Computed values

Task: estimate the PBE result for the (10-10) facet of wurtzite CdO (6.2 Å thick).
Answer: ionisation energy 5.84 eV

Task: estimate the PBE result for a sheet of GePtS2Se2.
Answer: ionisation energy 5.80 eV

Task: estimate the PBEsol result for the (11-20) surface of ZnGeN2 [R3m] (9.7 Å film).
Answer: ionisation energy 5.40 eV

Task: estimate the PBE result for the (11-20) facet of Pb$_5$S$_4$Se [R-3m] (4.2 Å thick).
Answer: ionisation energy 4.71 eV